DFT results

r²SCAN+rVV10 shifted to the HSE06 gap gives Zn3In2F8 (C2/m) an index of refraction at 589 nm approximately perpendicular to the bc-plane of 1.73, a n (λ = 589 nm, E at 7° to c) of 1.85 and a real part of the refractive index for E ∥ b at 589 nm of 1.89.
r²SCAN shifted to the HSE06 gap predicts that tetragonal Zn4AsNBr2 (I-4, tetragonal) has an index of refraction at 589 nm for light polarized perpendicular to the c-axis of 2.53 and a refractive index at 589 nm for light polarized along c of 2.46.
r²SCAN+rVV10 shifted to the HSE06 gap predicts that orthorhombic CsCa2Br5 (Immm, orthorhombic) has an index of refraction along a at a wavelength of 589 nm of 1.82, a real part of the refractive index for E ∥ b at 589 nm of 1.84 and a refractive index at 589 nm for light polarized along c of 1.84.
r²SCAN+rVV10 shifted to the HSE06 gap predicts that monoclinic C10H6Br2Cl4CuN2 (C2/c, monoclinic) has an index of refraction at 589 nm along a principal axis tilted 14° from a of 1.74, a real part of the refractive index for E ∥ b at 589 nm of 1.89 and a n (λ = 589 nm, E at 16° to c) of 1.93.
r²SCAN shifted to the HSE06 gap gives monoclinic Cu2TeSe3 (Cc, monoclinic) an index of refraction at 589 nm along a principal axis tilted 9° from a of 3.89, a real part of the refractive index for E ∥ b at 589 nm of 4.47 and a refractive index approximately perpendicular to (001) at a wavelength of 589 nm of 4.26.
r²SCAN shifted to the HSE06 gap predicts that tetragonal K2PdH4 (I4/mmm, tetragonal) has an index of refraction at 589 nm for light polarized perpendicular to the c-axis of 1.79 and a refractive index at 589 nm for light polarized along c of 1.75.
r²SCAN+rVV10 shifted to the HSE06 gap gives C12H18Br2 (P21/c) a real part of the refractive index for E ∥ b at 589 nm of 1.67, an index of refraction at 589 nm along a principal axis tilted 16° from a of 1.68 and a n (λ = 589 nm, E at 40° to c) of 1.80.
r²SCAN shifted to the HSE06 gap predicts that monoclinic magnesium orthotitanate (C2, monoclinic) has an index of refraction at 589 nm along a principal axis tilted 34° from a of 1.95, a real part of the refractive index for E ∥ b at 589 nm of 1.97 and a n (λ = 589 nm, E at 34° to c) of 1.99. As measured, Mg2TiO4 (cubic, Fd-3m) has a refractive index of 1.959 (at 589 nm).
r²SCAN+U shifted to the HSE06 gap gives monoclinic vanadium ferrite (C2/m, monoclinic) an index of refraction at 589 nm along a principal axis tilted 3° from a of 2.49, a refractive index approximately perpendicular to (001) at a wavelength of 589 nm of 2.60 and a real part of the refractive index for E ∥ b at 589 nm of 2.66.
r²SCAN shifted to the HSE06 gap predicts that Na2CdSiO4 (I-4) has an index of refraction at 589 nm for light polarized perpendicular to the c-axis of 1.65 and a refractive index at 589 nm for light polarized along c of 1.68.
r²SCAN shifted to the HSE06 gap gives Ag2PdF4 (I4/mmm) an index of refraction at 589 nm for light polarized perpendicular to the c-axis of 1.85 and a refractive index at 589 nm for light polarized along c of 1.79.
r²SCAN+rVV10 shifted to the HSE06 gap gives C10H10Cl4CuN2S (P-1) an index of refraction at 589 nm along a principal axis tilted 22° from b of 1.71, an index of refraction at 589 nm along a principal axis tilted 27° from a of 1.90 and a n (λ = 589 nm, E at 15° to c) of 2.02.
r²SCAN+U shifted to the HSE06 gap gives monoclinic CuCrV4O12 (C2, monoclinic) a real part of the refractive index for E ∥ b at 589 nm of 2.13, a n (λ = 589 nm, E at 26° to c) of 2.24 and an index of refraction at 589 nm along a principal axis tilted 46° from a of 2.89.
r²SCAN shifted to the HSE06 gap gives CsPuNbO6 (Imma) an index of refraction along a at a wavelength of 589 nm of 2.36, a real part of the refractive index for E ∥ b at 589 nm of 2.47 and a refractive index at 589 nm for light polarized along c of 2.30.
r²SCAN+rVV10 shifted to the HSE06 gap predicts that triclinic InSnS2 (P-1, triclinic) has an index of refraction at 589 nm along a principal axis tilted 30° from b of 3.27, a n (λ = 589 nm, E at 54° to c) of 3.78 and a n (λ = 589 nm, E at 51° to c) of 3.94.
r²SCAN+U shifted to the HSE06 gap gives monoclinic BaNi3FeO8 (C2/m, monoclinic) a refractive index approximately perpendicular to (001) at a wavelength of 589 nm of 2.14, a real part of the refractive index for E ∥ b at 589 nm of 2.73 and an index of refraction at 589 nm along a principal axis tilted 5° from a of 2.74.
r²SCAN+rVV10 shifted to the HSE06 gap predicts that Cs2Rb3CuSb2 (R-3m) has an index of refraction at 589 nm for light polarized perpendicular to the c-axis of 3.11 and a refractive index at 589 nm for light polarized along c of 3.95.
r²SCAN shifted to the HSE06 gap gives rhombohedral Mg2GaCr3S8 (R-3m, rhombohedral) an index of refraction at 589 nm for light polarized perpendicular to the c-axis of 2.91 and a refractive index at 589 nm for light polarized along c of 2.87.
r²SCAN+rVV10 shifted to the HSE06 gap gives tetragonal Tl2PtBr2Cl4 (I4/mmm, tetragonal) an index of refraction at 589 nm for light polarized perpendicular to the c-axis of 2.33 and a refractive index at 589 nm for light polarized along c of 2.47.
r²SCAN+U shifted to the HSE06 gap predicts that orthorhombic KBaCrO4 (Pnma, orthorhombic) has an index of refraction along a at a wavelength of 589 nm of 1.93, a real part of the refractive index for E ∥ b at 589 nm of 1.98 and a refractive index at 589 nm for light polarized along c of 1.92.
r²SCAN+rVV10 shifted to the HSE06 gap predicts that Na3NdTb2Se6 (C2/m) has an index of refraction at 589 nm for light polarized perpendicular to the ab-plane of 2.42, a real part of the refractive index for E ∥ b at 589 nm of 2.61 and an index of refraction along a at a wavelength of 589 nm of 2.61.
r²SCAN+rVV10 shifted to the HSE06 gap predicts that trigonal CsRb3K2Sb2 (P3m1, trigonal) has an index of refraction at 589 nm for light polarized perpendicular to the c-axis of 3.07 and a refractive index at 589 nm for light polarized along c of 3.17.
r²SCAN+rVV10 shifted to the HSE06 gap predicts that orthorhombic AgPb2PaS5 (Cmc2_1, orthorhombic) has an index of refraction along a at a wavelength of 589 nm of 3.26, a real part of the refractive index for E ∥ b at 589 nm of 3.26 and a refractive index at 589 nm for light polarized along c of 2.98.
r²SCAN shifted to the HSE06 gap predicts that orthorhombic Sr2InGaO5 (Cmc2_1, orthorhombic) has an index of refraction along a at a wavelength of 589 nm of 1.97, a real part of the refractive index for E ∥ b at 589 nm of 1.94 and a refractive index at 589 nm for light polarized along c of 1.92.
r²SCAN shifted to the HSE06 gap gives tetragonal BYNO (I4/m, tetragonal) an index of refraction at 589 nm for light polarized perpendicular to the c-axis of 2.10 and a refractive index at 589 nm for light polarized along c of 2.11.
r²SCAN shifted to the HSE06 gap predicts that TlPO4 (Cmcm) has an index of refraction along a at a wavelength of 589 nm of 1.84, a real part of the refractive index for E ∥ b at 589 nm of 1.92 and a refractive index at 589 nm for light polarized along c of 1.90.
r²SCAN+rVV10 shifted to the HSE06 gap predicts that C15H17N3O2 (P21) has an index of refraction at 589 nm along a principal axis tilted 17° from a of 1.63, a real part of the refractive index for E ∥ b at 589 nm of 1.80 and a n (λ = 589 nm, E at 13° to c) of 1.91.
r²SCAN shifted to the HSE06 gap gives monoclinic LaGeF7 (P2_1/c, monoclinic) an index of refraction at 589 nm for light polarized perpendicular to the ab-plane of 1.46, a real part of the refractive index for E ∥ b at 589 nm of 1.46 and an index of refraction along a at a wavelength of 589 nm of 1.48.
r²SCAN+rVV10 shifted to the HSE06 gap gives triclinic C9H11O3N (P1, triclinic) an index of refraction at 589 nm along a principal axis tilted 50° from a of 1.53, a n (λ = 589 nm, E at 45° to c) of 1.79 and an index of refraction at 589 nm along a principal axis tilted 42° from b of 1.90.
r²SCAN+rVV10 shifted to the HSE06 gap gives triclinic GaAtBr (P1, triclinic) an index of refraction at 589 nm along a principal axis tilted 39° from b of 2.27, a n (λ = 589 nm, E at 44° to c) of 2.42 and an index of refraction at 589 nm along a principal axis tilted 40° from a of 2.48.
r²SCAN+U shifted to the HSE06 gap predicts that MgCoO3 (P-1) has a n (λ = 589 nm, E at 62° to c) of 2.50, a n (λ = 589 nm, E at 30° to c) of 2.77 and an index of refraction at 589 nm along a principal axis tilted 24° from a of 2.84.
r²SCAN shifted to the HSE06 gap gives La2UO6 (Immm) an index of refraction along a at a wavelength of 589 nm of 2.37, a real part of the refractive index for E ∥ b at 589 nm of 2.34 and a refractive index at 589 nm for light polarized along c of 2.38.